First-principles data

We ran DFT (r2SCAN) on CoFe2(001) [No. 69] (5.9 Å slab) and found that its theoretical band gap E_g is 0.00 eV.